Computed values

crystal  space group  system  method  remark  result
Mo  Im-3m  step along [01-1] (that of faces tilted towards (111)) on the (211) surface, unreconstructed, one layer high, from the vicinal (433) surface with terraces 6.3 Å wide  PBEsol  such dipoles came out smaller than the few measured ones  step dipole moment per period (positive if it lowers the work function) 0.122 D
calcium-doped Hf0.5Zr0.5O2, monoclinic P21/c polymorph, 6.25% cation-site substitution, 3.12% of O sites vacant as compensation  -  stress-free, one quasi-random Hf15Zr15Ca2O62 cell  r²SCAN+rVV10  -  effective coordination number of Ca 5.8; mean bond length of Ca 2.277 Å; effective coordination number of Hf 6.6; mean bond length of Hf 2.122 Å; effective coordination number of Zr 6.5; mean bond length of Zr 2.134 Å
the (312) twin boundary in C11b WSi2  -  -  PBEsol + SOC + Landauer transport  the same calculation in r2SCAN missed its lab check on pure metals' clean boundaries; sensitive to the cell, as the crystal has few channels  specific resistance 7.03 fΩ m²; mean electron reflection probability 50.1 %; Landauer conductance per area 0.07122 ×10¹⁵ S/m²
amorphous TiO2  -  reaction Ti-O + NH3 → Ti-NH2 + H-O of one molecule with one Ti-O bond, at one 1.92 Å bond picked for a low transition state, with the attacked Ti bonded to 5 O, and the leaving O to 3 Ti at angles of 105° and 114° to the bond  transition-state theory on r²SCAN+rVV10  not checked against measurements; a learned potential made the glass; other bonds change too; may be several orders of magnitude too high; the search is unsure in glasses with a metal; the attacked bond doesn't fully break; no tunnelling or back reaction  log10 of the rate per bond in s⁻¹ (in equilibrium with the gas at 1 bar, 25 °C) -5.5
indium gallium zinc oxide (ZnInGaO4)  #160  N in an interstitial position, in the growth that favours it most, with chemical potentials relative to the elements of -1.03 eV for N  r²SCAN with HSE06 band edges  a lower state may be missing; an unsure finite-size correction; not checked against measurements  formation energy with Fermi level at valence band top (charge +3) 1.15 eV
NH on clean Ru(0001)  -  coverage 0.99 per nm², intact  r²SCAN+rVV10  this method missed its lab check  adsorption energy (negative if bound) -5.28 eV
a free-standing (011) film of 8 cation layers cut from polar orthorhombic (Pca21) Hf0.5Zr0.5O2  -  polar axis c, Hf and Zr in alternate planes, with 3 HF taken up on each face per 37 Å² cell  one-shot HSE06 on r²SCAN+rVV10 orbitals and geometries  not checked against measurements; includes the effect of the field from its faces' net charge  excess energy per surface area (mean of both faces, relative to the crystal and free HF at 0 K) -0.713 J/m²; energy relative to the bulk monoclinic (P21/c) phase and free HF at 0 K -142.5 meV per cation
pair of neutral Na and Mo atoms in vacuum  -  lowest electronic state found, positive if the Mo end is positive  scalar-relativistic r²SCAN  -  dipole moment (0.5 Å apart) 1.05 D; dipole moment (0.6 Å apart) 1.93 D; dipole moment (0.7 Å apart) 1.70 D; dipole moment (0.8 Å apart) 1.18 D; dipole moment (0.9 Å apart) -0.55 D; dipole moment (1 Å apart) -0.88 D
an extra Co atom in organosilicate glass (SiCOH) with two methyl groups to three Si  -  charge +2, Fermi level at mid-gap, mean over cells' lowest sites  DD-PBE0 on r²SCAN geometries  not checked against measurements; the glass is a bond-switching model  solution energy (against a free Co atom) -1.03 eV
SiH3-covered Si-terminated MnP-type RhSi(011) (cell setting b < a < c)  -  1.58 nm² cell  RPBE//rev-vdW-DF2  not checked against measurements  mean formation energy per adsorbate (2.5 per nm², against SiH4(g) and H2(g)) -0.56 eV; mean formation energy per adsorbate (3.8 per nm², against SiH4(g) and H2(g)) -0.43 eV; mean formation energy per adsorbate (5.1 per nm², against SiH4(g) and H2(g)) -0.33 eV; mean formation energy per adsorbate (6.3 per nm², against SiH4(g) and H2(g)) -0.23 eV; mean formation energy per adsorbate (7.6 per nm², against SiH4(g) and H2(g)) -0.08 eV; mean formation energy per adsorbate (10.1 per nm², against SiH4(g) and H2(g)) 0.23 eV
Si(100)-(2×1):H with one H on each dimer atom  -  etch step (*Si)2SiF2 + HF(g) + NH3(g) → (*Si)SiF3 + *SiH + NH3(g) (HF breaking the Si-Si back bond, with NH3 as the proton's relay; once the site has reacted with 1 HF), 1.18 nm² cell  HSE06-D3(BJ)//r²SCAN+rVV10  not checked against measurements  co-adsorption energy of both molecules before reaction (negative if bound) -0.90 eV; reaction energy (from the separated reactants to the separated products) -1.06 eV; reaction energy (from the separated reactants to the adsorbed products, before desorption) -1.28 eV; desorption energy of the gaseous product 0.22 eV
m-hafnium dioxide  -  Sr at the Hf position next to N at the O position, charge +3, at a 3-fold site of O, C1 symmetry, local vibrational mode: the highest of 2, mainly a stretch of O-N  RPBE at r²SCAN's lattice  its lab check passed, but had no case like this  harmonic wavenumber 1279 cm-1
bare TiN(100)  -  reaction Ru(tmm)(CO)3 → Ru(tmm)(CO)2* + CO* (Ru(tmm)(CO)3 = tricarbonyl(trimethylenemethane)ruthenium) at a full inhibitor layer of 1-hexyne (bound by BuCCH → C6H9* + ½ H2; 5.6 per nm²), 1.78 nm² cell, gas at 10 Pa  transition-state theory on rev-vdW-DF2//r²SCAN+rVV10  not checked against measurements; a higher saddle may lie on the way; a spectator ligand has slipped on or left its metal; an unconfirmed saddle; its electronic state is in doubt; the inhibitors move aside, over an unknown barrier; with estimated vibrations  Arrhenius activation energy of the reaction from the adsorbed state (250 °C) 2.83 eV; log10 of the rate constant of the reaction from the adsorbed state in s⁻¹ (250 °C) -16.0; log10 of the forward rate per site in s⁻¹, ignoring the reverse reaction (250 °C) -27.0
w-Al0.83Sc0.17N:Y with Y at 16.7% of cation sites  -  stress-free, one quasi-random Al32Sc8Y8N48 cell, single domain  LDA  not checked against measurements  piezoelectric constant e33 2.49 C/m²; piezoelectric constant e31 -0.79 C/m²; piezoelectric constant e15 -0.37 C/m²; piezoelectric constant e31,f of a clamped film -2.36 C/m²
gas-phase dissociative electron attachment e⁻ + SbMe2(iPr) → SbMe(iPr) + CH3⁻  -  -  PBE0-D3(BJ)//ωB97X-D3(BJ)  not checked against measurements  thermochemical threshold energy at 0 K 2.56 eV
a-SiO2 with 4.1 Si-CH3 groups/nm²  -  etch step (*O)3Si(CH3) + HCl(g) → (*O)3SiCl + CH4(g) (HCl replacing CH3), at the Si that starts bonded to O at 1.62, O at 1.64, O at 1.67 and C at 1.85 Å, whose 1.85 Å bond breaks, 1.45 nm² cell  rev-vdW-DF2//r²SCAN+rVV10  not checked against measurements; may include the release of crowding strain; one patch of a glass that a learned potential made; one site of one small amorphous model  reaction energy (from the separated reactants to the separated products) -0.99 eV; reaction energy (from the separated reactants to the adsorbed products, before desorption) -1.21 eV; desorption energy of the gaseous product 0.22 eV
pair of neutral Fe and Pt atoms in vacuum  -  lowest electronic state found, spin-unrestricted  scalar-relativistic r²SCAN  -  net number of unpaired spins (0.8 Å apart) 2; net number of unpaired spins (0.9 Å apart) 2; net number of unpaired spins (1 Å apart) 2; net number of unpaired spins (1.1 Å apart) 2; net number of unpaired spins (1.2 Å apart) 2; net number of unpaired spins (1.3 Å apart) 2
Pca2_1 ZrO2 (101) slab in vacuum (4 cation layers)  -  polar axis c, with 1 × (F⁻ added on the positive face and O replaced by F on the negative face) per 37 Å² cell  r²SCAN+rVV10  not checked against measurements  effective coordination number in cation layer 1 (counted from the polarization's positive face) 5.1; effective coordination number in cation layer 2 (counted from the polarization's positive face) 6.6; effective coordination number in cation layer 3 (counted from the polarization's positive face) 6.8; effective coordination number in cation layer 4 (counted from the polarization's positive face) 5.0
4H-silicon carbide  -  O in an interstitial position next to Al at the Si position, 4H polytype, charge 0, spin 1/2, on the quasi-cubic site of Si, about Cs symmetry, nucleus: C with 4 Si at 1.86 to 1.90 Å, 2.84 Å from the atom with the most spin, mean of 2 alike  HSE06  -  principal ¹³C hyperfine value (smallest in size) 14.4 MHz; principal ¹³C hyperfine value (middle in size) 14.6 MHz; principal ¹³C hyperfine value (largest in size) 26.4 MHz; core-polarization part of the isotropic ¹³C hyperfine coupling -3.71 MHz
isolated Ga atom on defective free-standing ML 1H-NbS2 (one V_S, upper S sublayer)  -  at the transition state for passing through  rev-vdW-DF2  -  deformation energy of the sheet 4.06 eV
Au single atom on defective free-standing 1H-MoSe2 monolayer with a four-atom vacancy (1 Mo + 3 neighbouring Se) cut from the upper side  -  -  HSE06+rVV10 on r²SCAN+rVV10 geometries  not checked against measurements; a trap on the path costs more to leave; from below, a trap on the path costs more to leave; leaving the opening costs more  barrier to pass through the sheet from where it lands (from above) 0.05 eV
one Mn atom on suspended single-layer 1T-PtS2 with a closest-spaced pair of V_S, one per face  -  at the transition state for passing through  r²SCAN+rVV10  -  deformation energy of the sheet 3.76 eV
LuGa3  #221  -  PBEsol  not checked against measurements  squared Drude plasma energy 54.1 eV²
Mg+Nb co-substituted GaN in the zinc blende structure (cation site fractions: Mg 25%, Nb 12.5%)  -  stress-free, one quasi-random Ga30Mg12Nb6N48 cell  r²SCAN+rVV10  -  effective coordination number of N 3.8; mean bond length of N 1.973 Å
monoclinic P21/c HfO2 co-doped with Lu (3.12%) and Ta (3.12%) on the cation sublattice  -  stress-free, one quasi-random Hf30LuTaO64 cell  r²SCAN+rVV10  -  mean Born effective charge of Lu 3.85 e; mean Born effective charge of Hf 5.15 e; mean Born effective charge of Ta 6.16 e; mean Born effective charge of O -2.57 e
amorphous indium gallium zinc oxide with an atomic ratio of In:Ga:Zn = 1:3:6  -  Zn atom (bonded to 4 O; 3.79 Å from the defect) at an O vacancy (charge 0; the missing O was bonded to 1 Ga and 2 Zn; nearest metals Ga at 1.5 Å, Zn at 1.6 Å, Zn at 2.6 Å, Ga at 2.9 Å and Zn at 3.7 Å)  r2SCAN  not checked against measurements; a learned potential made the glass; includes a lasting rearrangement of the glass; with the core hole its sign may differ  initial-state Zn 1s binding-energy shift (relative to its element's mean in the defect-free film) 0.40 eV; initial-state Zn 1s binding-energy shift (relative to the same atom without the defect) -0.18 eV
aluminum (Al)  #225  in compression along [111], other stresses relaxed  PBEsol  not checked against measurements; in r2SCAN an instability sets in before the peak  ideal compressive strength (first peak of the true stress) 14.8 GPa; engineering compressive strain at the peak stress 14 %
the reaction Al(CH3CH(CH2)CH3)2* → Al(CH3CH(CH2)CH3)* + CH3CH(CH2)CH3* on Al/Ir-terminated IrAl(110)  -  -  optB88-vdW//rev-vdW-DF2  this method puts whole depositions too far uphill  reaction energy (each species adsorbed separately) -0.19 eV
gaseous V(O)H⁻  -  quartet, anion of: hydridooxovanadium  B2GP-PLYP-D3(BJ)//ωB97X-D3(BJ)  the doublet is spin-contaminated, so the true gap may differ much  electronic energy of the doublet relative to the quartet 0.30 eV
the gas-phase dissociative electron attachment e⁻ + TaCl4(NEtMe) → TaCl3(NEtMe)⁻ + Cl  -  -  ωB97M-V//ωB97X-D3(BJ)  not checked against measurements; a ground state's spin is unsure; spin-contaminated  thermochemical threshold energy at 0 K 2.58 eV
pair of neutral B and Cu atoms in vacuum  -  lowest electronic state found, relative to the separate atoms  scalar-relativistic r²SCAN  not checked against measurements  interaction energy (0.35 Å apart) 816.4 eV; interaction energy (0.4 Å apart) 586.3 eV; interaction energy (0.45 Å apart) 428.6 eV; interaction energy (0.5 Å apart) 314.5 eV; interaction energy (0.6 Å apart) 169.3 eV; interaction energy (0.7 Å apart) 92.51 eV
clean (111)-oriented platinum surface  -  one impact of a neutral 6.8 eV Xe atom, incident at 30° from the normal, on a line that passes 1.34 Å from Pt at the top and 1.09 Å from Pt at the top, slab at 0 K, depths below the host's highest atom, negative above it  r²SCAN molecular dynamics  one trajectory, not a mean  kinetic energy of the slab (at 1.3 fs) 0.00 eV; kinetic energy of the slab (at 24 fs) 0.00 eV; kinetic energy of the slab (at 44.4 fs) 0.00 eV; kinetic energy of the slab (at 64.9 fs) 0.00 eV; kinetic energy of the slab (at 87.4 fs) 0.34 eV; kinetic energy of the slab (at 93 fs) 0.77 eV